Simulation summary

crystal  symmetry  system  theory  result
TiWCo6Al4  Pmmm  -  BEEF-vdW  density of states N(E) averaged over approximately E_F ± 0.4 eV 0.570 states/eV per atom; electron spin polarization in an energy window around E_F 25.90 %; largest atomic spin magnetic moment 1.014 Bohr magnetons
CoPdO3  R-3  neutral missing O atom, 40-atom simulation cell  DFT-r2SCAN  density of states N(E) averaged over approximately E_F ± 0.4 eV 0.611 states/eV per atom
delafossite PdCoO2  -  Pd-site Sb, 1/7 substitution  vdW-DF2  density of states N(E) averaged over approximately E_F ± 0.4 eV 0.353 states/eV per atom
zirconium disilicide (ZrSi2)  C2/c  Si-site Li (next to 4 Si and 4 Zr), 1/20 substitution  DFT-HSE06  density of states N(E) averaged over approximately E_F ± 0.4 eV 0.191 states/eV per atom